Calculated properties

r2SCAN+D4+SOC gives Zn₅Hg₂S₇ [I4̄m2, No. 119] (biaxially strained by -3% in the (001) plane) a cell volume per atom of 20.4 A^3/atom.
HSE06+D3 gives rhombohedral S [R-3] a lattice parameter a of 10.92 angstrom, a cell length c of 4.537 angstrom, a calculated density of 2.046 g cm⁻³, a nearest-neighbor distance averaged over all atoms of 2.044 angstrom, a shortest S–neighbor distance in the first coordination shell of 2.044 angstrom and a longest center-to-vertex distance in the S coordination polyhedron of 2.044 angstrom. Experiment gives S (R-3) a = 10.818, c = 4.28 Å (rhombohedral, S6 rings, 298 K, X-ray diffraction) and a density of 2.14 g/cm³ (epsilon rhombohedral (S6 rings)).
PBEsol predicts that Cu₄CaBaO₆ [P2₁/m, No. 11] (remark: doubtful: two programs disagree under PBEsol) has a hole eff. mass (directional harmonic avg.) of 1.480 m0.
HSE06 predicts that SnAg₂SbBi₂ [Cm, No. 8] has a heat of formation of 0.10 eV/atom.